First-principles data

Compound & Symmetry & Case & Method & Result \\
\hline
lithium chromium titanium sulfide Li$_{2}$CrTiS$_{4}$ & No. 10 & - & r2SCAN + SOC & MAE per unit volume 0.0086 MJ/m³; MCA energy 0.0034 meV per magnetic atom \\
cubic PbTiO$_{3}$(110)/BeS(110) & - & - & r2SCAN+rVV10 with HSE06 band edges & hole barrier from PbTiO$_{3}$ into BeS -0.60 eV; electron barrier from BeS into PbTiO$_{3}$ -1.99 eV \\
chromium iron boride CrFeB$_{2}$ & No. 38 & - & r2SCAN + SOC & MAE per unit volume 0.095 MJ/m³; MCA energy 0.0097 meV per magnetic atom; magnetic anisotropy field H$_{K}$ 0.24 T; magnetic hardness parameter κ 0.35; theoretical limit of the magnetic energy product (BH)_max 144 kJ/m³ \\
platinum silicide Pt$_{12}$Si$_{5}$ & No. 87 & - & DFT (r2SCAN) & smallest principal Drude plasma energy ħω_p 2.94 eV; lowest plasmon energy 18.23 eV; hyperbolic spectral bandwidth Δ(ħω) 0.00 eV \\
Pt2Cu5Au2 & C2/m & - & DFT (r2SCAN) & Pt-site V$_{zz}$ -1.50 ×10²¹ V/m²; asymmetry parameter of the electric field gradient at Pt 0.16; Au-site V$_{zz}$ -4.75 ×10²¹ V/m²; asymmetry parameter of the electric field gradient at Au 0.36; absolute value of the nuclear quadrupole coupling constant of gold 62.9 MHz; position of the highest-frequency peak in the gold NQR spectrum 32.1 MHz \\
Hf$_{2}$VAl$_{3}$ intermetallic & No. 166 & - & r2SCAN + SOC & MAE per unit volume 0.83 MJ/m³; MCA energy 0.54 meV per magnetic atom \\
scandium iron germanide Sc$_{6}$FeGe$_{2}$ & No. 189 & - & r2SCAN + SOC & MAE per unit volume -0.10 MJ/m³; MCA energy -0.12 meV per magnetic atom \\
calcium erbium sulfide CaEr$_{2}$S$_{4}$ & No. 62 & - & DFT (r2SCAN) & hole effective mass including the polaron correction 1.3 m_0 \\
Bi3ScO6 & R-3 & Sn on Bi's site, in the growth that favours it most & r2SCAN with HSE06 band edges & formation energy at the VBM for charge state +1 -0.80 eV \\
Na$_{2}$TiSb$_{2}$Se$_{6}$ & No. 12 & - & r2SCAN+rVV10 shifted to the HSE06 gap & direct-transition absorption coefficient α(589 nm) 17 per μm \\
FeTlRb2O4 & I-4, no. 82 & - & r2SCAN + SOC & orbital magnetic moment of iron with spins along c 0.011 μ_B; Fe orbital moment for magnetization along the a axis 0.014 μ_B \\
yttrium nickel silicide YNi$_{11}$Si & No. 12 & - & r2SCAN + SOC & μ$_{orb}$ of Y (spins ∥ [101]) -0.005 μ_B \\
WPd$_{3}$Pt$_{4}$ intermetallic & No. 139 & - & DFT (r2SCAN) & Pt-site V$_{zz}$ -6.99 ×10²¹ V/m²; asymmetry parameter of the electric field gradient at Pt 0.01 \\
Mg$_{4}$IrIn intermetallic & No. 15 & 193Ir nuclear gamma resonance (NGR) spectrum & DFT (r2SCAN) & Ir quadrupole splitting -5.87 mm/s; Ir-site V$_{zz}$ -38.0 ×10²¹ V/m²; asymmetry parameter of the electric field gradient at Ir 0.12 \\
barium yttrium bismuth oxide Ba$_{2}$YBiO$_{6}$ & No. 148 & 300 K & DFT (r2SCAN) & phonon thermal conductivity along the a axis 1.3 W m-1 K-1; phonon thermal conductivity along b 1.3 W m-1 K-1; lattice thermal conductivity along the c axis 1.6 W m-1 K-1 \\
C$_{30}$H$_{16}$N$_{4}$ & No. 2 & - & r2SCAN+rVV10 shifted to the HSE06 gap & optical constant n at 589 nm 2.63 \\